Within HSE12s+SOC, the (010) surface of ZnBi2O4 in C2/m (5.1 Å film) (remark: doubtful: it includes the strain energy of another functional's geometry) is found to have a surface energy of 0.6 J/m².
Within r2SCAN, rutile magnesium difluoride(100) (13.9 Å thick layer) is found to have a surface energy of 0.9 J/m².